First-principles data

1. β-Si3N4 (P63/m), Sb on N's site, charge -3, spin 1/2, on the N site with 3 Si at a mean 1.74 Å, about C1 symmetry, nucleus: N with 3 Si at 1.75 to 1.82 Å, 2.75 Å from the atom with the most spin: r2SCAN on HSE06 geometries (remark: this charge is never the stable one; in a test radical the isotropic part was over 25% off the all-electron value) a_iso(¹⁴N) 27.3 MHz, ¹⁴N anisotropic hyperfine constant b (A∥ = a + 2b) 4.33 MHz